Computed values

ordered VMoGe₁.₅Si₂.₅ in No. 38
functional: MACE-MPA-0 (machine-learned potential)
lowest optical phonon at the zone centre (negative if imaginary): 105.5 cm⁻¹

cadmium telluride (CdTe) in No. 225, at the lattice parameters of MnTe
functional: MACE-MPA-0 (machine-learned potential)
shear modulus (Hill average): 27.96 GPa
Young's modulus (Hill average): 77.08 GPa
elastic constant C11: 200.7 GPa
elastic constant C12: 58.27 GPa
elastic constant C44: 13.16 GPa
Poisson's ratio (Hill average): 0.379
measured: unstrained CdTe (F-43m): shear modulus 14.2 GPa; unstrained CdTe (zincblende, F-43m): Young's modulus 37 GPa, Poisson's ratio 0.41

Bi₂Sn₂Au in No. 21
functional: r2SCAN+D3(BJ)
calculated band gap: 0.00 eV

ordered Ba₀.₅Sr₀.₅Hf₀.₅Zr₀.₅O₃ in No. 47, under uniaxial strain of +1% in the [001] direction
functional: B3LYP
calculated band gap: 5.28 eV